DFT results

When ZrMoN₂ in P3̄m1 is calculated with LDA, the density of states N(E) averaged over approximately EF ± 0.2 eV is 0.328 states/eV per atom and the mean magnitude of the group velocity on the Fermi surface is 3.617 10⁵ m/s.